Calculated properties

a free-standing (001) film of 6 cation layers cut from tetragonal (P42/nmc) ZrO2, indexed on a 3.6 × 3.6 × 5.2 Å cell, with 2 × (O added as a peroxide) on each face per 26 Å² cell by one-shot HSE06 on r2SCAN+rVV10 orbitals and geometries (remark: not checked against measurements; the k-mesh can miss a band edge) → electron affinity (from the bulk band edge, mean of both faces) 3.25 eV
uncharged aqueous species [Hf(OH)₄(H₂O)₂], distorted octahedral, singlet by ωB97M-V/SMD//B3LYP-D4 with no outer waters → HOMO energy -10.552 eV, LUMO energy (may be a diffuse state) 0.599 eV, continuum solvation energy -217.2 kJ/mol, dipole moment 15.72 D
amorphous-phase GeO₂, reaction Ge-O + HF → Ge-F + H-O of one molecule with one Ge-O bond, at one 1.76 Å bond picked for a low transition state, with the attacked Ge bonded to 4 O, and the leaving O to 2 Ge at an angle of 110° to the bond, at the transition state by r2SCAN+rVV10 (remark: a learned potential made the glass; the attacked bond doesn't fully break) → Bader charge of the attacked Ge 2.53 e, Bader charge of the leaving O -1.27 e, Bader charge of the molecule's F -0.73 e, Bader charge of the transferred H 0.70 e
clean (101) facet of anatase-phase TiO₂, ordered monolayer of the phosphonic acid C8H19O3P (R-PO(OH)2 → RPO3H* + H*, R = octyl, H* on a surface anion), 3.45 molecules per nm², 2 per cell by optB88-vdW on rev-vdW-DF2 geometries (remark: not checked against measurements) → reaction energy per molecule (from the uncoated surface and the gas, negative if favourable) -3.15 eV